Simulation summary

With SOGGA, we obtain for a (100) slab of Pd2La2Ge (thickness: approx. 11 Å, indexing: ordered cell, substitution: Y for outermost La) a work function φ of 3.27 eV.
Calculations on a Ru2LaGeSi(100) slab (I4mm) (6.3 Å slab) with DFT (r2SCAN) yield a work function φ of 4.07 eV.